Simulation summary

formula	theory	remark	shortest distance to an O atom at the most stable adsorption site [Å]	adatom z coordinate at its ground-state site, with the clean surface's topmost atom at z = 0 [Å]	Bader charge q in the most favorable site [e]	magnitude of the Hirshfeld atomic spin population N↑ − N↓ of the adatom at the minimum-energy site [μB]
single Na adatom on Si(100)-(2×1), with one OH and one H on each dimer, and every OH on the same side of the row	r2SCAN+rVV10	may depend on the cell and k-mesh	2.31	-0.73	0.91	0.00